First-principles data

Crystal & Symmetry & Functional & Formation energy [eV/atom] \\
\hline
As2OSr4 & No. 107 & TM & -1.68 \\
AgAl2Ti & No. 187 & RPA@r²SCAN & -0.21 \\